crystal; space group; case; functional; remark; formation enthalpy [eV]
orthorhombic ordered Ga0.5Al0.5As; Pmc2_1, No. 26; neutral missing Al atom (v(Al)), pure-element reservoirs, 32-atom supercell; DFT (LDA); doubtful: it includes the strain energy of another functional's geometry; 4.23
tetragonal ordered Cu2Sb0.5As0.5; P4mm, No. 99; neutral missing Cu atom (v(Cu)) (next to 1 As, 4 Cu and 4 Sb), pure-element reservoirs, 24-atom supercell; AM05; doubtful: it includes the strain energy of another functional's geometry; 0.21
rhombohedral ordered Mg0.5Zn0.5Se; R-3m, No. 166; neutral missing Zn atom (v(Zn)), pure-element reservoirs, 28-atom supercell; DFT (LDA); doubtful: it includes the strain energy of another functional's geometry; 2.28
delta′-Ti2N; I41/amd; neutral H interstitial, 30-atom cell, Ti-rich; MACE-MPA-0 (machine-learned potential); -; -0.81